DFT results

Within r2SCAN+rVV10, a free-standing (001) slab of antipolar orthorhombic (Pbca) HfO₂ with 6 cation layers (indexed on a 10.0 × 5.2 × 5.0 Å cell, with 2 × (O replaced by NH) on each face per 52 Å² cell) (remark: not checked against measurements; sensitive to the arrangement of H) is found to have an absolute vacuum-level difference between the two surfaces of 0.00 eV and an ionisation energy minus that of the adsorbate-free film (taken from the bulk valence band edge, mean of both sides) of -1.05 eV.